formula	symmetry	case	theory	remark	result
a-SiO2 with CH3 bonded to surface Si at 4.1 groups/nm²	-	C atom (bonded to 3 H and C; one of 4 alike) of intact adsorbed Hf(OEt)4, 0.34 nm⁻² coverage	r2SCAN on r2SCAN+rVV10 geometries	one small patch, and a learned potential made the glass	ground-state QTAIM charge of C 0.01 e; q_Bader(C) with the core hole (hole charge included) -1.10 e; gain in QTAIM electron population of the adsorbate due to the core hole (exaggerates the charge transfer) 0.04; initial-state ΔBE(C 1s) range across like atoms (max − min) 0.08 eV
bare TiN(100) surface	-	C atom (in C2H6N; bonded to 3 H and N; one of 2 alike) of the adsorbed product of the step SiH(NMe2)3 → SiH(NMe2)2* + NMe2*, 0.86 nm⁻² coverage	r2SCAN on r2SCAN+rVV10 geometries	the program warned about the relaxation's electronic state; the product may have lower forms	ground-state QTAIM charge of C 0.41 e
monoclinic zirconium oxide	P21/c	substitutional Ti impurity at the Zr site adjacent to a substitutional C impurity at the O site, charge +2, on the O site with 3 Zr at 2.05 to 2.16 Å, atom: C with 2 O at 1.47 to 1.49 Å, 1 Ti at 1.98 Å and 2 Zr at 2.43 to 2.79 Å, part of the defect	r2SCAN	-	C Bader charge q (ground state) 0.17 e
hydroxyl-covered monoclinic HfO2(001) with a bridging OH density of 7.6 × 10¹⁴ cm⁻²	-	C atom (in C11H24N3Zr; bonded to H, 2 C and Zr) of reacted ZrCp(NMe2)3 (turned into C11H24N3Zr (with H from the slab, on Hf and O)), 0.95 nm⁻² coverage	r2SCAN on r2SCAN+rVV10 geometries	other products may be lower	ground-state QTAIM charge of C -0.33 e; q_Bader(C) with the core hole (hole charge included) -1.30 e; gain in QTAIM electron population of the adsorbate due to the core hole (exaggerates the charge transfer) 0.15
clean (111) surface of platinum	-	C atom (bonded to H, N and C, and to Pt of the surface; one of 2 alike) of intact adsorbed pyridine, 0.94 nm⁻² coverage	r2SCAN on r2SCAN+rVV10 geometries	-	ground-state QTAIM charge of C 0.40 e; q_Bader(C) with the core hole (hole charge included) -0.75 e; gain in QTAIM electron population of the adsorbate due to the core hole (exaggerates the charge transfer) 0.86
bare Cu(111)	-	C atom (in C11H10Co2O5; bonded to O and Co) of the adsorbed product of the step CCTBA → CO* + C11H10Co2O5* (CCTBA dissociates at its Co-C bond), coverage 1.14 per nm²	r2SCAN on r2SCAN+rVV10 geometries	the product may have lower forms	ground-state QTAIM charge of C 1.04 e; q_Bader(C) with the core hole (hole charge included) 0.39 e; gain in QTAIM electron population of the adsorbate due to the core hole (exaggerates the charge transfer) 0.96
Si(100)-(2×1) with two H atoms per dimer, one at each end	-	C atom (in C4H12N2Sb; bonded to 3 H and N; one of 4 alike) of the adsorbed product of the step Si-H* + Sb(NMe2)3 → Si-Sb(NMe2)2* + HNMe2, 0.85 nm⁻² coverage	r2SCAN on r2SCAN+rVV10 geometries	the product may have lower forms; less sure, as electrons probably drifted into a level that the hole pulls down	q_Bader(C) with the core hole (hole charge included) -0.75 e; gain in QTAIM electron population of the adsorbate due to the core hole (exaggerates the charge transfer) 0.21
bare α-Al2O3(1-102)	-	C atom (bonded to 3 H and C; one of 2 alike) of intact adsorbed acetylacetone (enol), coverage 0.82 per nm²	r2SCAN on r2SCAN+rVV10 geometries	at best metastable, as a reacted form is lower	ground-state QTAIM charge of C 0.01 e; q_Bader(C) with the core hole (hole charge included) -1.15 e; gain in QTAIM electron population of the adsorbate due to the core hole (exaggerates the charge transfer) 0.13; initial-state ΔBE(C 1s) range across like atoms (max − min) 0.10 eV